Computed values

Formula	Space group	Theory	Result	experiment
MgSiAsP	Cc	r2SCAN	slope of E_g(T) at T = 300 K -0.25 meV/K; band gap ZPR -61 meV; E_g(300 K) − E_g(static lattice) -102 meV; thermal shift of the energy gap on going from 0 to 300 K -41 meV; isotropic average of the electronic dielectric tensor 8.20	-
Ca3MoO6	R-3	r2SCAN	(∂E_g/∂T)_V at 300 K -0.72 meV/K; explicit (electron-phonon) part of the zero-point shift of E_g -677 meV; phonon-induced band gap shift at 300 K (fixed lattice, including zero-point motion) -787 meV	-
rhombohedral tetraboron carbide	R-3m	r2SCAN	thermal expansion contribution to the band gap temperature coefficient at 300 K 0.00 meV/K; ΔE_g from zero-point lattice expansion 4 meV; thermal expansion contribution to the band gap renormalization at 300 K (including zero-point expansion) 4 meV	-
forsterite (dimagnesium silicate)	Pnma	r2SCAN	slope of E_g(T) at T = 300 K -0.90 meV/K; band gap ZPR -720 meV; E_g(300 K) − E_g(static lattice) -847 meV; thermal shift of the energy gap on going from 0 to 300 K -127 meV; isotropic average of the electronic dielectric tensor 2.70	-
ordered ZnSe0.5S0.5	P-4m2	r2SCAN	(∂E_g/∂T)_V at 300 K -0.38 meV/K; explicit (electron-phonon) part of the zero-point shift of E_g -78 meV; phonon-induced band gap shift at 300 K (fixed lattice, including zero-point motion) -156 meV	-
anhydrite (anhydrous calcium sulfate)	Cmcm	r2SCAN	thermal expansion contribution to the band gap temperature coefficient at 300 K -0.25 meV/K; ΔE_g from zero-point lattice expansion -56 meV; thermal expansion contribution to the band gap renormalization at 300 K (including zero-point expansion) -106 meV	-
ordered Mg0.5Cd0.5Te	Pmn2_1	r2SCAN	slope of E_g(T) at T = 300 K -0.63 meV/K; band gap ZPR -75 meV; E_g(300 K) − E_g(static lattice) -225 meV; thermal shift of the energy gap on going from 0 to 300 K -150 meV; isotropic average of the electronic dielectric tensor 6.00	-
2H-molybdenum(IV) sulfide	-	r2SCAN	(∂E_g/∂T)_V at 300 K -0.18 meV/K; explicit (electron-phonon) part of the zero-point shift of E_g -37 meV; phonon-induced band gap shift at 300 K (fixed lattice, including zero-point motion) -70 meV	-
polar orthorhombic zirconium oxide	-	r2SCAN	slope of E_g(T) at T = 300 K -0.68 meV/K; band gap ZPR -539 meV; E_g(300 K) − E_g(static lattice) -641 meV; thermal shift of the energy gap on going from 0 to 300 K -102 meV; isotropic average of the electronic dielectric tensor 5.00	ZrO2 (phase not stated): electronic permittivity = 4.8 (refractive index squared)
orthorhombic copper cadmium germanium sulfide	-	r2SCAN	thermal expansion contribution to the band gap temperature coefficient at 300 K -0.12 meV/K; ΔE_g from zero-point lattice expansion -28 meV; thermal expansion contribution to the band gap renormalization at 300 K (including zero-point expansion) -49 meV	-
strontium dialuminate	C2/c	r2SCAN	slope of E_g(T) at T = 300 K -1.07 meV/K; band gap ZPR -750 meV; E_g(300 K) − E_g(static lattice) -930 meV; thermal shift of the energy gap on going from 0 to 300 K -180 meV; isotropic average of the electronic dielectric tensor 2.70	-
MgGeAs2	I-42d	r2SCAN	(∂E_g/∂T)_V at 300 K -0.37 meV/K; explicit (electron-phonon) part of the zero-point shift of E_g -45 meV; phonon-induced band gap shift at 300 K (fixed lattice, including zero-point motion) -127 meV	-
β-indium(II) selenide	-	r2SCAN	(∂E_g/∂T)_V at 300 K -0.35 meV/K; explicit (electron-phonon) part of the zero-point shift of E_g -46 meV; phonon-induced band gap shift at 300 K (fixed lattice, including zero-point motion) -128 meV	-
orthorhombic magnesium germanium nitride	-	r2SCAN	slope of E_g(T) at T = 300 K -0.57 meV/K; band gap ZPR -349 meV; E_g(300 K) − E_g(static lattice) -436 meV; thermal shift of the energy gap on going from 0 to 300 K -87 meV; isotropic average of the electronic dielectric tensor 4.60	-
HfAuIn	F-43m	r2SCAN	(∂E_g/∂T)_V at 300 K -0.19 meV/K; explicit (electron-phonon) part of the zero-point shift of E_g -19 meV; phonon-induced band gap shift at 300 K (fixed lattice, including zero-point motion) -63 meV	-
orthorhombic magnesium silicon nitride	-	r2SCAN	thermal expansion contribution to the band gap temperature coefficient at 300 K -0.11 meV/K; ΔE_g from zero-point lattice expansion -84 meV; thermal expansion contribution to the band gap renormalization at 300 K (including zero-point expansion) -98 meV	-
calcite-type gallium orthoborate	-	r2SCAN	thermal expansion contribution to the band gap temperature coefficient at 300 K -0.28 meV/K; ΔE_g from zero-point lattice expansion -131 meV; thermal expansion contribution to the band gap renormalization at 300 K (including zero-point expansion) -175 meV	-
arsenopyrite-type rhodium diphosphide	-	r2SCAN	thermal expansion contribution to the band gap temperature coefficient at 300 K 0.00 meV/K; ΔE_g from zero-point lattice expansion 3 meV; thermal expansion contribution to the band gap renormalization at 300 K (including zero-point expansion) 2 meV	-
FeAsTe	P2_1/c	r2SCAN	(∂E_g/∂T)_V at 300 K -0.30 meV/K; explicit (electron-phonon) part of the zero-point shift of E_g -63 meV; phonon-induced band gap shift at 300 K (fixed lattice, including zero-point motion) -119 meV	-
Rb4AuICl2	P2/m	r2SCAN	(∂E_g/∂T)_V at 300 K -1.65 meV/K; explicit (electron-phonon) part of the zero-point shift of E_g -227 meV; phonon-induced band gap shift at 300 K (fixed lattice, including zero-point motion) -622 meV	-
Th3P4-type trihafnium tetranitride	-	r2SCAN	(∂E_g/∂T)_V at 300 K -0.02 meV/K; explicit (electron-phonon) part of the zero-point shift of E_g -109 meV; phonon-induced band gap shift at 300 K (fixed lattice, including zero-point motion) -104 meV	-
Sr2ScSbO6	P2_1/c	r2SCAN	slope of E_g(T) at T = 300 K -1.01 meV/K; band gap ZPR -647 meV; E_g(300 K) − E_g(static lattice) -813 meV; thermal shift of the energy gap on going from 0 to 300 K -166 meV; isotropic average of the electronic dielectric tensor 3.90	-
In3AlP4	P-43m	r2SCAN	slope of E_g(T) at T = 300 K -0.41 meV/K; band gap ZPR -92 meV; E_g(300 K) − E_g(static lattice) -169 meV; thermal shift of the energy gap on going from 0 to 300 K -77 meV; isotropic average of the electronic dielectric tensor 8.90	-
ordered Ga0.25Al0.75P	P-43m	r2SCAN	slope of E_g(T) at T = 300 K -0.32 meV/K; band gap ZPR -86 meV; E_g(300 K) − E_g(static lattice) -144 meV; thermal shift of the energy gap on going from 0 to 300 K -58 meV; isotropic average of the electronic dielectric tensor 7.80	-